Task: estimate the HSE06 result for In$_{4}$AlGaN$_{6}$ (space group No. 6) (uniaxially strained by +2% along [100], zero transverse strain).
Answer: lowest optical phonon at the zone centre (negative if imaginary) 83.71 cm⁻¹

Q: What does HSE06 give for LaAgSi (space group No. 109) (under biaxial strain of +1.2% in the (001) plane)?
A: The lowest optical phonon at the zone centre (negative if imaginary) is 60.61 cm⁻¹.

Task: estimate the r²SCAN+rVV10 result for Hf$_{2}$TiSe$_{6}$ (space group No. 12) (remark: doubtful).
Answer: lowest optical phonon at the zone centre (negative if imaginary) -56.45 cm⁻¹

Q: What does HSE06 give for Ba$_{2}$MgCl$_{6}$ (space group No. 189)?
A: The lowest optical phonon at the zone centre (negative if imaginary) is -45.57 cm⁻¹.